{"compound": "parallel-plate capacitor of wurtzite-type Al₀.₆₇Sc₀.₃₃N(0001) with both W(110) plates grounded", "system": "8 cation planes thick, ordered alloy with zigzag chains of the rarer cation, bcc W strained to fit the film, abrupt single-domain model, with 1/3 N removed for each outermost cation at its top interface, polarized away from the top interface, at the interface that the polarization points away from", "method": "r2SCAN+rVV10", "remark": "not checked against measurements", "areal density of contacts from the film's Al to the electrode's W [per nm²]": 19.3, "shortest length of contacts from the film's Al to the electrode's W [Å]": 2.63, "mean length of contacts from the film's Al to the electrode's W [Å]": 2.89}